{"formula": "reaction Al(acac)(CH3)2* → Al(CH3)2* + acac* on Mo(321)", "case": "acac: acetylacetonate", "xc": "optB88-vdW//rev-vdW-DF2", "remark": "the same calculation in rev-vdW-DF2 missed its lab check; the barrier may be far too high, as the path may not begin at the reactant's lowest pose", "activation barrier from the adsorbed reactant [eV]": 0.90, "energy of the transition state relative to the gas-phase reactant [eV]": -2.56}